First-principles data

According to r2SCAN+U, AgMnFeO4 in P2/c, No. 13 has a volume of 13.2 Å³ per atom.

At the DFT-PBE level, NaBaPdH3 in P63/mmc shows a formation energy of -0.43 eV per atom.

According to DFT-PBE, EuRh2In in Cmcm, No. 63 has a volume of 20.5 Å³ per atom.

According to r2SCAN+U, Fe5F12 in Cmmm (remark: the magnetic order is undecided) has a magnetic moment of 0.35 μB per atom.

According to DFT-PBEsol, LaRu2 in P63/mmc, No. 194 has a density of 10.34 g/cm³ and a states at Fermi level of 1.05 per eV per atom.

At the DFT (r2SCAN) level, Na2LiCuF6 in Fm-3m, No. 225 shows a density of 3.46 g/cm³ and a cohesive energy of 3.82 eV/atom.

According to r2SCAN+rVV10, Pb2BiSbO6 in R3 has a volume of 15.1 Å³ per atom.

According to r2SCAN+rVV10, LaBi2O4Cl in P4/mmm, No. 123 (spin polarization neglected) has a formation energy of -2.24 eV per atom.